We ran r2SCAN meta-GGA on Ag3AlMg (space group P2_1/c) and found that its nearest-neighbour Ag–Al distance is 2.74 angstrom and its nearest-neighbour Mg–Ag distance is 2.80 angstrom.
When BiSe3Y (space group P2_1/m) is calculated with r²SCAN+rVV10, the nearest-neighbour Y–Se distance is 2.80 angstrom and the nearest-neighbour Bi–Se distance is 2.82 angstrom.
When CuGaIn (space group F-43m) is calculated with r2SCAN meta-GGA, the nearest-neighbour Cu–Ga distance is 2.62 angstrom and the nearest-neighbour Cu–In distance is 2.62 angstrom.
When ZrInSb (space group P4/nmm) is calculated with r²SCAN+rVV10, the nearest-neighbour Zr–Sb distance is 2.94 angstrom and the nearest-neighbour Zr–In distance is 3.16 angstrom.
When Ag3CuO8Pd3 (space group C2/m) is calculated with r²SCAN+U, the nearest-neighbour Cu–O distance is 1.94 angstrom, the nearest-neighbour Pd–O distance is 2.01 angstrom and the nearest-neighbour Ag–O distance is 2.07 angstrom.
When FeSe4Ta2 (space group C2/m) is calculated with r2SCAN meta-GGA, the nearest-neighbour Fe–Se distance is 2.53 angstrom and the nearest-neighbour Ta–Se distance is 2.57 angstrom.
We ran r2SCAN meta-GGA on MgTiIrPt (space group F-43m) and found that its nearest-neighbour Mg–Ir distance is 2.70 angstrom, its nearest-neighbour Mg–Pt distance is 2.70 angstrom and its nearest-neighbour Ti–Ir distance is 2.70 angstrom.
When GdNa2O4Y (space group I-4m2) is calculated with r2SCAN meta-GGA, the nearest-neighbour Y–O distance is 2.27 angstrom, the nearest-neighbour Gd–O distance is 2.33 angstrom and the nearest-neighbour Na–O distance is 2.33 angstrom.
When AsLaZr (space group I4/mmm) is calculated with r2SCAN meta-GGA, the nearest-neighbour Zr–As distance is 2.91 angstrom and the nearest-neighbour La–As distance is 3.13 angstrom.
When Ba2Ga3GeZn4 (space group P-4m2) is calculated with r2SCAN meta-GGA, the nearest-neighbour Zn–Ga distance is 2.63 angstrom, the nearest-neighbour Zn–Ge distance is 2.65 angstrom and the nearest-neighbour Ba–Zn distance is 3.43 angstrom.
When Ag4CaLa5 (space group P4/mmm) is calculated with r2SCAN meta-GGA, the nearest-neighbour La–Ag distance is 3.27 angstrom and the shortest Ca–Ca distance is 3.81 angstrom.
We ran r2SCAN meta-GGA on MoPtZr2 (space group P4/mmm) and found that its nearest-neighbour Zr–Mo distance is 2.86 angstrom and its nearest-neighbour Zr–Pt distance is 2.91 angstrom.
When ordered Cs1.5Na0.5AgAs (space group Pm) is calculated with r²SCAN+rVV10, the nearest-neighbour Ag–As distance is 2.52 angstrom, the nearest-neighbour Na–As distance is 3.16 angstrom, the nearest-neighbour Cs–As distance is 3.51 angstrom and the nearest-neighbour Cs–Na distance is 3.66 angstrom.
We ran r2SCAN meta-GGA on Ge2In3Y3Zn (space group P-62m) and found that its nearest-neighbour Zn–In distance is 2.80 angstrom, its nearest-neighbour In–Ge distance is 2.85 angstrom and its nearest-neighbour Y–Zn distance is 2.98 angstrom.
We ran r2SCAN meta-GGA on V13Pd3 (space group Amm2) and found that its shortest V–V distance is 2.48 angstrom and its nearest-neighbour V–Pd distance is 2.56 angstrom.
When BiCaEu (space group I4/mmm) is calculated with r²SCAN+rVV10, the nearest-neighbour Eu–Bi distance is 3.33 angstrom and the nearest-neighbour Ca–Bi distance is 3.35 angstrom.
When Li2Cr2O7·2H2O (space group C2/c) is calculated with r2SCAN meta-GGA, the nearest-neighbour O–H distance is 0.98 angstrom, the nearest-neighbour Cr–O distance is 1.59 angstrom and the nearest-neighbour Li–O distance is 2.00 angstrom.
When Br5FHfRb2 (space group I4mm) is calculated with r²SCAN+rVV10, the nearest-neighbour Hf–F distance is 1.93 angstrom, the nearest-neighbour Hf–Br distance is 2.62 angstrom and the nearest-neighbour Rb–Br distance is 3.67 angstrom.
We ran r2SCAN meta-GGA on O4PbU (space group Pbcm) and found that its nearest-neighbour U–O distance is 1.90 angstrom and its nearest-neighbour Pb–O distance is 2.40 angstrom.
When VMo14Cr (space group P4/mmm) is calculated with r2SCAN meta-GGA, the nearest-neighbour Mo–Cr distance is 2.69 angstrom, the shortest Mo–Mo distance is 2.69 angstrom and the nearest-neighbour V–Mo distance is 2.70 angstrom.
We ran r2SCAN meta-GGA on As2BaCePt2 (space group P-3m1) and found that its nearest-neighbour Pt–As distance is 2.51 angstrom, its nearest-neighbour Ce–Pt distance is 3.15 angstrom and its nearest-neighbour Ba–As distance is 3.42 angstrom.
We ran r2SCAN meta-GGA on AuInLaMg2 (space group I4mm) and found that its nearest-neighbour Au–In distance is 2.74 angstrom, its nearest-neighbour Mg–Au distance is 2.74 angstrom and its nearest-neighbour La–In distance is 3.44 angstrom.
We ran r2SCAN meta-GGA on ZrTiBi (space group I4/mmm) and found that its shortest Ti–Ti distance is 2.90 angstrom, its nearest-neighbour Ti–Bi distance is 2.93 angstrom and its nearest-neighbour Zr–Bi distance is 2.98 angstrom.
We ran r²SCAN+rVV10 on Cs2Rb2BeAs2 (space group R-3m) and found that its nearest-neighbour Be–As distance is 2.07 angstrom, its nearest-neighbour Rb–Be distance is 3.56 angstrom and its nearest-neighbour Cs–As distance is 3.65 angstrom.